First-principles data

formula	space group	system	method	remark	result
free-standing (010) slab of polar orthorhombic (Pca21) HfO₂ with 6 cation layers	-	polar axis c, with 1 H2O taken up on each face per 26 Å² cell	HSE06 on r2SCAN+rVV10 geometries	not checked against measurements; sensitive to the arrangement of H; the k-mesh can miss a band edge	electron affinity (from the bulk band edge, mean of both faces) 1.58 eV
free pair of neutral neon and arsenic atoms	-	lowest electronic state found, spin-unrestricted	scalar-relativistic r2SCAN	-	expectation value of S² (0.15 Å apart) 0.75; expectation value of S² (0.2 Å apart) 0.75; expectation value of S² (0.25 Å apart) 0.76; expectation value of S² (0.3 Å apart) 0.75; expectation value of S² (0.35 Å apart) 0.75; expectation value of S² (0.4 Å apart) 0.75
gaseous Ru(C2H5)(PhEt)I	-	PhEt: ethylbenzene	ωB97X-D3(BJ)	-	dipole moment 6.39 D
the gas-phase dissociation Bi(OMe)⁻ → Bi⁻ + OCH3	-	-	ωB97M-V//ωB97X-D3(BJ)	not checked against measurements	dissociation energy at 0 K 2.36 eV
zinc-blende InP	-	Crᵢ	r2SCAN+rVV10 with HSE06 band edges	a lower state may be missing; a charge may not be stable; a further charge may be stable	highest stable charge 2 e
β-Si3N4(0001) with 6.0 NH2 and 6.0 NH per nm²	-	reaction N-H* + SiMe3Cl → N-SiMe3* + HCl (first ligand exchange), 1.50 nm² cell	transition-state theory on ωB97M-V//r2SCAN+rVV10 with a CCSD(T) cluster correction	r2SCAN+rVV10 missed its lab check on barriers	log10 of the rate constant of crossing the barrier in s⁻¹ (from the adsorbed state, 300 °C) 2.4; log10 of the rate constant of crossing the barrier in s⁻¹ (from the adsorbed state, 400 °C) 3.6
alpha-quartz SiO₂	P3₂21	As_Si-F_O associate, charge 0, atom: As with 3 O at 1.75 to 1.79 Å, part of the defect	r2SCAN ΔSCF	such values missed their lab check	core-level As 3d binding-energy shift (relative to As on Si's site at charge +1) -3.39 eV; initial-state part of the As 3d shift (relative to As on Si's site at charge +1) -3.84 eV; final-state (screening) part of the As 3d shift (relative to As on Si's site at charge +1) 0.45 eV
amorphous Ga-Zn oxide (Ga:Zn = 1:5)	-	Zn atom (bonded to 4 O; 3.73 Å from the defect) at an O vacancy holding one H (charge +1; as H on metal; the missing O was bonded to 2 Ga and 1 Zn; nearest metals Ga at 1.7 Å, Zn at 1.8 Å, Ga at 3.0 Å, Zn at 3.5 Å and Zn at 3.5 Å)	LAK on r2SCAN geometries	such values missed their lab check; a learned potential made the glass; includes a lasting rearrangement of the glass	quadrupole coupling C_Q of ⁶⁷Zn -17.6 MHz